With GGA-PBEsol, we obtain for Zn2Pt2Si in P-3m1 (same cell size and shape as Pt2Zn2Ge) an electronic DOS in a window of about ±0.2 eV centered on the Fermi energy of 0.331 states/eV per atom, a polarization-averaged intraband plasma energy of 6.315 eV, a bare in-plane plasma frequency ωp,ab of 6.858 eV, a Drude plasma energy ħω_p along the c axis of 5.055 eV, a bulk resistivity × MFP, directional mean of 10.87 10⁻¹⁶ Ω m² and an ab-plane ρ × λ of 9.548 10⁻¹⁶ Ω m².